{"formula": "triclinic AuIn3O6", "sg": "P-1", "xc": "r2SCAN shifted to the HSE06 gap", "refractive index at long wavelengths": 2.24, "electronic permittivity": 5.02, "refractive index at 589 nm": 2.35, "birefringence at long wavelengths": 0.336, "birefringence at 589 nm": 0.410, "Abbe number": 14}
{"formula": "monoclinic KH4C2PO6", "sg": "P2_1", "xc": "r2SCAN shifted to the HSE06 gap", "refractive index at long wavelengths": 1.53, "electronic permittivity": 2.34, "refractive index at 589 nm": 1.54, "birefringence at long wavelengths": 0.049, "birefringence at 589 nm": 0.050, "Abbe number": 77}